Q: What does HSE06 give for B on Si's site next to P on C's site in 4H-SiC (P63mc) (remark: B_Si–P_C(0) can rearrange into a lower defect)?
A: The E_bind (p-type limit, EF = Ev, positive if bound) is 1.36 eV, the E_bind (EF = Ev + Eg/2, positive if bound) is 1.65 eV, the E_bind (n-type limit, EF = Ec, positive if bound) is 1.65 eV and the E_bind (neutral defects, positive if bound) is 4.50 eV.

Q: What does r2SCAN with HSE06 band edges give for interstitial O in Ba1 O7 P2 Zn1 (P-1) (remark: further charges may be stable)?
A: The trap level Et − Ev (+1/0) is 1.25 eV, the donor ionization energy (+1/0) is 5.26 eV, the trap level Et − Ev (0/-2) is 2.88 eV and the trap depth Ec − Et (0/-2) is 3.62 eV.